DFT results

orthorhombic Zn2Cd3Se2Te3 in Imm2 was studied in hybrid DFT (HSE06), where its calculated band gap equals 1.5 eV.